Computed values

Compound & Space group & Case & Method & Remark & Result \\
\hline
alpha-quartz silicon(IV) oxide & P3$_{2}$21, #154 & silicon-site osmium, net spin 1 μB at charge +1 and 0 μB at charge 0 & r2SCAN & the spin is unsure; this method missed its lab check & (0/+1) defect level above the top of the valence band 2.53 eV; (0/+1) defect level below the bottom of the conduction band 4.08 eV \\
zirconium(IV) silicate (ZrSiO$_{4}$) & I4$_{1}$/amd, #141 & oxygen-site arsenic & HSE06 & the host's gap may be too narrow; not checked against measurements & (+1/+3) defect level above the top of the valence band 2.79 eV; (+1/+3) defect level below the bottom of the conduction band 3.66 eV; (0/+1) defect level above the top of the valence band 3.36 eV; (0/+1) defect level below the bottom of the conduction band 3.09 eV; (-1/0) defect level above the top of the valence band 4.16 eV; (-1/0) defect level below the bottom of the conduction band 2.29 eV \\
N_Se point defect in 1L Janus MoSSe (2H), free-standing & - & - & dielectric-dependent range-separated hybrid r2SCAN & such values missed their lab check & (0/+1) defect level above the top of the valence band 0.25 eV; (0/+1) defect level below the bottom of the conduction band 2.34 eV; ε(+1/0) − E$_{vac}$ -6.08 eV; (-1/0) defect level above the top of the valence band 1.26 eV; (-1/0) defect level below the bottom of the conduction band 1.33 eV; ε(0/-1) − E$_{vac}$ -5.07 eV \\
monoclinic HfO2 & P21/c & Al on Hf's site & r2SCAN with HSE06 band edges + a polaron self-interaction correction & a charge may not be stable; the host's gap may be too narrow; the carriers probably lie mostly on the host's atoms; this method missed its lab check & (-1/0) defect level above the top of the valence band 1.15 eV; (-1/0) defect level below the bottom of the conduction band 4.53 eV \\